DFT results

r²SCAN+rVV10 predicts that TaWSSe<sub>3</sub> (space group No. 156) ((11-20) plane strained biaxially by -2.4%) has a density of electronic states g(E) within roughly 0.2 eV on either side of the Fermi level of 0.400 states/eV per atom.
GGA-PBEsol gives In<sub>2</sub>Se (space group No. 139) (at the lattice parameters of Ag<sub>2</sub>Se) (remark: doubtful) a density of electronic states g(E) within roughly 0.2 eV on either side of the Fermi level of 0.397 states/eV per atom and a mean Fermi velocity ⟨v<sub>F</sub>⟩ of 6.323 10⁵ m/s.
RPBE predicts that ordered Sn<sub>0.375</sub>Ge<sub>0.625</sub> (space group No. 8) ([010], [100] shear strain component = +2.25%) has a density of electronic states g(E) within roughly 0.2 eV on either side of the Fermi level of 0.132 states/eV per atom, a total energy per atom referenced to zero strain of 1.149 meV atom⁻¹ and a shear stress of 0.538 GPa.
GGA-PBEsol predicts that TaTiSi<sub>2</sub> (space group No. 65) (under biaxial strain of +1.6% in the (010) plane, other dimensions fixed) has a density of electronic states g(E) within roughly 0.2 eV on either side of the Fermi level of 0.532 states/eV per atom.
GGA-PBEsol gives WTi<sub>4</sub>C<sub>5</sub> (space group No. 166) ((0001) plane strained biaxially by -0.75%) a density of electronic states g(E) within roughly 0.2 eV on either side of the Fermi level of 0.235 states/eV per atom, a total energy per atom referenced to zero strain of 2.177 meV atom⁻¹ and a mean in-plane normal stress in the tension-positive convention of -4.650 GPa.
WC predicts that bcc Pd has a density of electronic states g(E) within roughly 0.2 eV on either side of the Fermi level of 1.289 states/eV per atom and a mean Fermi velocity ⟨v<sub>F</sub>⟩ of 4.770 10⁵ m/s.
WC gives SrBi (space group Cmcm) a density of electronic states g(E) within roughly 0.2 eV on either side of the Fermi level of 0.742 states/eV per atom and a mean Fermi velocity ⟨v<sub>F</sub>⟩ of 4.225 10⁵ m/s.
SCAN predicts that B2 CaPd has a density of electronic states g(E) within roughly 0.2 eV on either side of the Fermi level of 0.358 states/eV per atom.